DFT results

an isolated pair of neutral Y and Te atoms, lowest electronic state found, head-on collision, by centre-of-mass energy by scalar-relativistic r²SCAN (remark: not checked against measurements) => minimum internuclear distance at a collision energy of 1000 eV 0.702 Å, minimum internuclear distance at a collision energy of 3000 eV 0.4955 Å
gas-phase reaction SnCl3(OiPr) → SnHCl3 + Me2CO by PBE0-D3(BJ) (remark: not checked against measurements) => enthalpy of activation, ΔH‡, at T = 298 K for one step 176.3 kJ mol⁻¹, activation entropy ΔS‡ at T = 298 K and p = 1 bar for a single step -9 J/(mol K)
the reaction CH2C(O)CHCO* → CH2C(CH)O* + CO* on Ni(111) by harmonic transition-state theory on optB88-vdW//rev-vdW-DF2 (remark: the same calculation in rev-vdW-DF2 missed its lab check on barriers) => log10(k_1/s⁻¹), forward step, T = 200 °C 7.3, log10(k_1/s⁻¹), forward step, T = 300 °C 8.4, log10(k_1/s⁻¹), forward step, T = 400 °C 9.2, log10 of the backward rate constant in site⁻¹ s⁻¹ at 300 °C and unit coverages 3.5
amorphous oxide with a metal composition of In:Ga:Zn = 1:2:1, O atom (neighbours Ga at 1.86 Å (which has 5 O), Zn at 1.95 Å (4 O), In at 2.08 Å (5 O); 3.62 Å from the defect) at an O vacancy holding one H (charge -1; as H on metal; the missing O was bonded to 1 In, 2 Ga and 1 Zn; nearest metals Zn at 1.8 Å, In at 2.2 Å, Ga at 2.4 Å, Ga at 3.1 Å and Zn at 3.4 Å) by LAK ΔSCF on r²SCAN geometries (remark: not checked against measurements; a learned potential made the glass; it may ionize in a larger cell; metals trap two of the electrons, and in HSE06 such forms are almost never as stable as charge +1; without the cell's charged background, about 0.2 eV higher per unit of positive charge) => ΔBE(O 1s) relative to the O mean in the defect-free film -0.79 eV